Calculated properties

## TaZnGa2 (space group P4/mmm)
MACE-MPA-0 (machine-learned potential) results
remark: without LO-TO splitting
highest-frequency Γ mode without LO–TO splitting: 210 cm⁻¹